Calculated properties

## Ar located at the Σ7 (321)[1̄11] symmetrical tilt grain boundary in body-centred cubic Mo, ground-state solute position, one solute per 0.93 nm² of boundary
r2SCAN results
nearest Mo neighbor distance of the Ar solute: 2.65 Å
Bader charge of solute Ar: -0.22 e
Voronoi volume of the Ar solute: 20.2 Å^3